compound, symmetry, theory, remark, result
CrGeS3, R-3, Boltzmann equation in r2SCAN+rVV10, without scattering by spins, ratio of the lattice thermal conductivity in r2SCAN with dispersion forces at 300 K in the best direction to that in the worst 9.1; lattice thermal conductivity in its worst direction at 300 K by the Boltzmann equation in r2SCAN 3.11 W/(m K); mean lattice thermal conductivity at 300 K by the Boltzmann equation in r2SCAN 19.95 W/(m K)
Ho3GaTe2, Immm, Boltzmann equation in r2SCAN+rVV10, "without scattering by electrons; metallic, and in good metals electrons carry most of the heat; the lattice part leaves out scattering by electrons, so may be too high", ratio of the lattice thermal conductivity in r2SCAN with dispersion forces at 300 K in the best direction to that in the worst 1.24; lattice thermal conductivity in r2SCAN with dispersion forces at 300 K in the worst direction 10.59 W/(m K); mean lattice thermal conductivity at 300 K by the Boltzmann equation in r2SCAN 11.87 W/(m K)
ordered HgSnSb1.5P0.5, C2, Boltzmann equation in r2SCAN+rVV10, "without scattering by electrons; metallic, and in good metals electrons carry most of the heat; the lattice part leaves out scattering by electrons, so may be too high", ratio of the lattice thermal conductivity in r2SCAN with dispersion forces at 300 K in the best direction to that in the worst 1.17; lattice thermal conductivity in r2SCAN with dispersion forces at 300 K in the worst direction 0.65 W/(m K); mean lattice thermal conductivity at 300 K by the Boltzmann equation in r2SCAN 0.72 W/(m K)
BeCdGe2As4, I-42m, Boltzmann equation in r2SCAN+rVV10, without scattering by electrons, ratio of the lattice thermal conductivity in r2SCAN with dispersion forces at 300 K in the best direction to that in the worst 1.39; lattice thermal conductivity in r2SCAN with dispersion forces at 300 K in the worst direction 12.64 W/(m K); mean lattice thermal conductivity at 300 K by the Boltzmann equation in r2SCAN 15.91 W/(m K)